Simulation summary

Task: estimate the DD-r²SCAN + one-dimensional multiphonon theory with HSE06 coupling result for Ga on Si's site next to a vacancy of Si in 4H-SiC in P63mc (on the hexagonal site of Si and the hexagonal site of Si, net spin 1 μB at charge 0 and 2 μB at charge -1, in a metastable form at charge -1) (remark: the same atoms are lower as another defect; may be a broken-symmetry spin state; the spin is unsure; the pair isn't bound at some charges; other routes probably dominate; such values missed their lab check badly, and real capture can be far faster).
Answer: σp(T = 300 K) for direct multiphonon capture of a hole at a defect of charge -1 2.8e-15 cm²

Task: estimate the DD-r²SCAN + one-dimensional multiphonon theory with HSE06 coupling result for a pair made of a fluorine dopant on an oxygen site and a hydrogen interstitial in α-Al2O3 (M_tot = 1 μ_B at q = -1, M_tot = 0 μ_B at q = -2, metastable state at q = -1) (remark: one charge is never the lowest (negative U); it has rearranged away from the named sites; such values missed their lab check badly, and real capture can be far faster).
Answer: electron capture cross-section σn at room temperature via direct multiphonon emission, defect charge q = -1 before capture 5.4e-16 cm²